Simulation summary

crystal  space group  theory  surface energy γ [J m-2]
MnIr2Ga4(0001) slab  R-3m  r2SCAN  1.37